Computed values

Formula	Symmetry	Method	Result
Al1 Fe1 Hf1 Mn1	F-43m	DFT-r2SCAN	Hf–Fe nearest-neighbor distance 2.68 Å; Hf–Mn nearest-neighbor distance 2.68 Å; Mn–Al nearest-neighbor distance 2.68 Å
Te3 Tl5	I4/mcm	r2SCAN+rVV10	unscreened Drude plasma energy 2.46 eV; smallest principal value of unscreened ħω_p 1.92 eV; lowest plasmon frequency 11.67 eV; solar absorptance αs (opaque) 54 %; luminous transmittance of a 10 nm thick film 17 %; bandwidth of hyperbolic dispersion 0.00 eV
Cs1 F6 Np1	R-3	r2SCAN+U	saturation magnetisation μ_0M_s 0.15 T
Br6 Ir1 K3	P2_1/c	r2SCAN+rVV10	average Bader volume of K 21.6 Å^3; average Bader volume of Ir 16.5 Å^3; average Bader volume of Br 38.4 Å^3
minyulite (KAl2(PO4)2(OH)·4H2O)	-	r2SCAN+rVV10	average Bader volume of K 19.3 Å^3; average Bader volume of Al 3.2 Å^3; average Bader volume of H 1.7 Å^3; average Bader volume of P 2.7 Å^3; average Bader volume of O 15.0 Å^3
Ba3Bi2O7	I4/mmm	DFT-r2SCAN	CIELAB lightness 35; color coordinate a* -6; b* coordinate in CIELAB colour space -16; metric chroma C*ab 17
CoNi12Rh3	P4/mmm	DFT-r2SCAN	Co magnetic moment 2.06 μB
MgCm2VO6	C2/m	DFT-HSE06	calculated band gap Eg 2.66 eV
Li4 N2 Ra1	I4_1/amd	DFT-r2SCAN	EFG Vzz (Ra) -53.3 ×10²¹ V/m²; EFG asymmetry parameter η at the Ra site 0.00; EFG Vzz (N) -1.11 ×10²¹ V/m²; EFG asymmetry parameter η at the N site 0.92; N NQCC (absolute value) 0.549 MHz; frequency of the uppermost N NQR line 0.537 MHz
Bi1 In6 Mg5	Immm	DFT-r2SCAN	In 5s orbital occupancy per atom 1.4; band center ε_5s − EF of occupied In states -5.22 eV; In 5p orbital occupancy per atom 2.5; band center ε_5p − EF of occupied In states -3.09 eV; Bi 6s orbital occupancy per atom 1.9; band center ε_6s − EF of occupied Bi states -10.85 eV
Se5 Sn1 Y6	C2/m	r2SCAN+rVV10	reflectivity (450 nm) 31 %; reflectivity (550 nm) 28 %; reflectivity (633 nm) 22 %; reflectivity (650 nm) 21 %
Ag1 Rh4 Sc5	P4/mmm	DFT-r2SCAN	bulk modulus B 130 GPa
B1 K3 S3	P2_1/c	r2SCAN+rVV10	average Bader volume of K 21.4 Å^3; average Bader volume of B 4.5 Å^3; average Bader volume of S 36.1 Å^3
Nb2CrFe	P4/mmm	DFT-r2SCAN	formation energy from the elements 0.10 eV atom⁻¹
Al1 Ga1 Li2 Pt2 Ti2	P-4m2	DFT-r2SCAN	electron effective mass in the ab plane 1.0 m_e; effective mass of electrons along the crystallographic c axis 0.76 m_e
YPdSn	P-62m	DFT-r2SCAN	Pd–Sn nearest-neighbor distance 2.78 Å; Y–Pd nearest-neighbor distance 3.03 Å